{"compound": "S diffusion along the coincidence interface of Cu(111) with N-terminated WC-type TaN(0001)", "system": "matched at 4:3 surface cells, rotated by 30°, TaN strained by -0.6% and -0.6%", "method": "RPBE", "remark": "the same calculation in r2SCAN missed its lab check; an idealized interface", "energy change on segregation from the lowest-energy site in bulk Cu (negative if energetically favourable) [eV]": -0.12}
{"compound": "Cl diffusion along the coincidence interface of Cu(001) with TiN(001)", "system": "matched at 13:9 surface cells, rotated by 33.7°, TiN strained by 1.5% and 1.5%", "method": "DFT-PBEsol", "remark": "the same calculation in r2SCAN missed its lab check; an idealized interface", "energy change on segregation from the lowest-energy site in bulk Cu (negative if energetically favourable) [eV]": -1.69}
{"compound": "diffusion of hydrogen along the Σ3 (112)[1-10] symmetrical tilt grain boundary in face-centered cubic copper", "method": "DFT (r2SCAN)", "remark": "this method missed its lab check", "energy change on segregation from the lowest-energy site in bulk Cu (negative if energetically favourable) [eV]": -0.07}